Calculated properties

We ran PBEsol on cubic Nb₃W in Pm3̄n, cubic ([001], [110] shear strain component = +3.38%) and found that its density of states within about 0.2 eV of the Fermi energy is 1.195 states/eV per atom, its strain energy is 0.242 meV atom⁻¹ and its shear stress is 0.309 GPa.

We ran HLE17 on hexagonal TiVS₂Te₂ in P6̄m2, hexagonal and found that its density of states within about 0.2 eV of the Fermi energy is 0.544 states/eV per atom, its spin polarization around the Fermi energy is -65.45 % and its largest single-site spin moment (m_max) is 1.900 μ_B.

We ran r2SCAN+D3(BJ)-ATM on trigonal Y₃As₂Bi in P3̄m1, trigonal and found that its density of states within about 0.2 eV of the Fermi energy is 0.161 states/eV per atom.

We ran r2SCAN on Mg3Zn2Ag3 in P-62m and found that its density of states within about 0.2 eV of the Fermi energy is 0.300 states/eV per atom.

We ran WC on tetragonal NbCoPdSi₂ in I4̄m2, tetragonal and found that its density of states within about 0.2 eV of the Fermi energy is 0.679 states/eV per atom, its spin polarization around the Fermi energy is 20.05 % and its largest single-site spin moment (m_max) is 0.307 μ_B.

We ran HSE12 on orthorhombic TaWCN in Pmm2, orthorhombic and found that its density of states within about 0.2 eV of the Fermi energy is 0.042 states/eV per atom.

When hexagonal Ti₃Ru₂CoAl₃ in P6̄2m, hexagonal is calculated with HSE06, the density of states within about 0.2 eV of the Fermi energy is 0.431 states/eV per atom.

We ran HSE06 on tetragonal Nb₂CrZn in P4/mmm, tetragonal (at the lattice parameters of Nb₂MoZn) and found that its density of states within about 0.2 eV of the Fermi energy is 0.359 states/eV per atom and its average vF is 4.239 10⁵ m/s.

When PbSiGe2 in C2/m (+1% uniaxial strain along [010]) is calculated with PBEsol, the density of states within about 0.2 eV of the Fermi energy is 0.082 states/eV per atom, the strain energy is 0.594 meV atom⁻¹ and the uniaxial stress σ (positive in tension) is 0.765 GPa.

When tetragonal KCu₂SbSe₄ in I4̄2m, tetragonal is calculated with BEEF-vdW, the density of states within about 0.2 eV of the Fermi energy is 0.123 states/eV per atom.

We ran r2SCAN+SOC on Rh2Ga2Sn in P-3m1 and found that its density of states within about 0.2 eV of the Fermi energy is 0.473 states/eV per atom.

We ran optB86b-vdW on hexagonal SrPdSi in P6₃/mmc, hexagonal and found that its density of states within about 0.2 eV of the Fermi energy is 0.946 states/eV per atom.

When rhombohedral LaNi₂Mg in R3̄m, rhombohedral (at the lattice parameters of LaNi₂In) is calculated with vdW-DF-C09, the density of states within about 0.2 eV of the Fermi energy is 0.645 states/eV per atom and the average vF is 3.447 10⁵ m/s.

We ran HSE06 on tetragonal Sr₂Pt₂GaGe in P4mm, tetragonal and found that its density of states within about 0.2 eV of the Fermi energy is 0.569 states/eV per atom.

We ran r2SCAN on trigonal NbTiN in P31m, trigonal (at the lattice parameters of NbVN) and found that its density of states within about 0.2 eV of the Fermi energy is 0.375 states/eV per atom.

When PbCrF6 in R-3m is calculated with WC, the density of states within about 0.2 eV of the Fermi energy is 0.735 states/eV per atom, the spin polarization around the Fermi energy is 100 % and the largest single-site spin moment (m_max) is 1.878 μ_B.

We ran PBEsol on hexagonal TiPtGe in P6̄m2, hexagonal and found that its density of states within about 0.2 eV of the Fermi energy is 0.458 states/eV per atom, its isotropic shear modulus μ (Hill approximation) is 70.82 GPa, its isotropic Young's modulus in the Voigt–Reuss–Hill (VRH) scheme is 188.6 GPa, its C11 is 321.2 GPa, its C12 is 204.1 GPa and its C13 is 104.3 GPa.

When trigonal TiWSe₂Te₂ in P3m1, trigonal is calculated with r2SCAN, the density of states within about 0.2 eV of the Fermi energy is 0.232 states/eV per atom.

When rhombohedral CdSiN₂ in R3̄m, rhombohedral is calculated with TASK, the density of states within about 0.2 eV of the Fermi energy is 0.098 states/eV per atom.

We ran HSE06 on cubic La₆LuScO₂ in Fm3̄m, cubic (+1% biaxial strain parallel to (001)) and found that its density of states within about 0.2 eV of the Fermi energy is 0.682 states/eV per atom, its strain energy is 1.597 meV atom⁻¹ and its average in-plane stress (tensile positive) is 0.890 GPa.

When orthorhombic Zr₄CN in Cmmm, orthorhombic is calculated with r2SCAN, the density of states within about 0.2 eV of the Fermi energy is 0.571 states/eV per atom.

When orthorhombic In₃SbP₂As₂ in Amm2, orthorhombic is calculated with HSE06, the density of states within about 0.2 eV of the Fermi energy is 0.173 states/eV per atom.

When Ag2IrCuAl2 in F222 (on the lattice of Ru2IrCuAl2) is calculated with r2SCAN+SOC, the density of states within about 0.2 eV of the Fermi energy is 0.298 states/eV per atom.

When tetragonal CaY₂InN in P4/mmm, tetragonal is calculated with PBEsol, the density of states within about 0.2 eV of the Fermi energy is 0.232 states/eV per atom, the isotropic shear modulus μ (Hill approximation) is 63.93 GPa, the isotropic Young's modulus in the Voigt–Reuss–Hill (VRH) scheme is 151.9 GPa, the C11 is 170.2 GPa, the C12 is 50.48 GPa and the C13 is 37.18 GPa.